First-principles data

Q: What does SevenNet-l3i5 (machine-learned potential) give for intermetallic Fe3Co5 (space group Amm2, no. 38) (-2.4% biaxial strain in the (001) plane)?
A: The volume is 10.9 Å^3/atom.